First-principles data

With r2SCAN+rVV10, we obtain for CuAl3P2Se2 in P-4m2, no. 115 a crystal density of 3.63 g/cm3, a decomposition energy ΔEd (compound minus competing phases) of 6 meV/atom and a cohesive energy (E_coh) of 4.21 eV/atom.
Calculations on Na2Ba2O3 in P63/mmc, no. 194 with r2SCAN+rVV10 yield a crystal density of 4.91 g/cm3 and a cohesive energy (E_coh) of 4.35 eV/atom.
With r2SCAN+rVV10, we obtain for Na3Nb2O4 in P-3m1 a crystal density of 4.71 g/cm3, a decomposition energy ΔEd (compound minus competing phases) of 84 meV/atom, a cohesive energy (E_coh) of 5.30 eV/atom and an electronic density of states at the Fermi level N(EF) of 0.04 per eV per atom.
Calculations on Ca7La16BeSn8O48 in R3 with HSE06 yield a crystal density of 6.16 g/cm3.
In experiments on BaSi2O5 (Pnma), the density is 3.774 g/cm³ (sanbornite (β), X-ray density). With r2SCAN, we obtain for sanbornite (BaSi2O5) a crystal density of 3.76 g/cm3, a decomposition energy ΔEd (compound minus competing phases) of -8 meV/atom and a cohesive energy (E_coh) of 6.37 eV/atom.
Calculations on UOs2SiC in Cmcm with r2SCAN yield a crystal density of 14.29 g/cm3, a decomposition energy ΔEd (compound minus competing phases) of -3 meV/atom, a cohesive energy (E_coh) of 7.22 eV/atom and an electronic density of states at the Fermi level N(EF) of 0.71 per eV per atom.
Calculations on MgAl2Sb2Te in Imm2 with r2SCAN+rVV10 yield a crystal density of 4.07 g/cm3, a decomposition energy ΔEd (compound minus competing phases) of 67 meV/atom and a cohesive energy (E_coh) of 3.33 eV/atom.
Calculations on Nb3Se2S4 in P42/n, no. 86 with r2SCAN yield a crystal density of 4.85 g/cm3, a decomposition energy ΔEd (compound minus competing phases) of 181 meV/atom, a cohesive energy (E_coh) of 4.98 eV/atom and an electronic density of states at the Fermi level N(EF) of 0.37 per eV per atom.
With r2SCAN, we obtain for TlCu2Se2 in I4/mmm, no. 139 a crystal density of 7.63 g/cm3, a decomposition energy ΔEd (compound minus competing phases) of -42 meV/atom, a cohesive energy (E_coh) of 3.31 eV/atom and an electronic density of states at the Fermi level N(EF) of 0.43 per eV per atom.
Calculations on HfV2O7 in P21/c with r2SCAN yield a crystal density of 3.55 g/cm3, a decomposition energy ΔEd (compound minus competing phases) of -42 meV/atom and a cohesive energy (E_coh) of 6.47 eV/atom.
Calculations on Sr7LaFeNb15O48 in P1, no. 1 with r2SCAN yield a crystal density of 5.21 g/cm3, a decomposition energy ΔEd (compound minus competing phases) of 13 meV/atom and a cohesive energy (E_coh) of 6.60 eV/atom.
Calculations on Zr6Al6Sn2C9 in P-3m1 with r2SCAN+rVV10 yield a crystal density of 5.58 g/cm3, a decomposition energy ΔEd (compound minus competing phases) of 49 meV/atom, a cohesive energy (E_coh) of 6.46 eV/atom and an electronic density of states at the Fermi level N(EF) of 0.26 per eV per atom.
When SnSe (Pnma) is measured, the density is 6.13 g/cm³ and the cohesive energy is 619 kJ/mol (heats of formation). With r2SCAN+rVV10, we obtain for rock-salt SnSe a crystal density of 6.13 g/cm3, a decomposition energy ΔEd (compound minus competing phases) of 40 meV/atom, a cohesive energy (E_coh) of 3.52 eV/atom and an electronic density of states at the Fermi level N(EF) of 0.01 per eV per atom.
With r2SCAN, we obtain for AgHf8C4S8 in P-3m1 a crystal density of 7.87 g/cm3, a decomposition energy ΔEd (compound minus competing phases) of 95 meV/atom, a cohesive energy (E_coh) of 6.52 eV/atom and an electronic density of states at the Fermi level N(EF) of 0.16 per eV per atom.
Measurements on MoO3 (Pnma) find a density of 4.7 g/cm³ (given as relative density). With r2SCAN+U, we obtain for β′-MoO3 a crystal density of 4.47 g/cm3 and a decomposition energy ΔEd (compound minus competing phases) of -37 meV/atom.
As measured, Ga2S3 (Cc) has a density of 3.7 g/cm³ and a cohesive energy of 3.92 eV per atom (heats of formation). Calculations on Ga2S3 in P-3c1, no. 165 with r2SCAN+rVV10 yield a crystal density of 2.90 g/cm3, a decomposition energy ΔEd (compound minus competing phases) of 47 meV/atom and a cohesive energy (E_coh) of 3.83 eV/atom.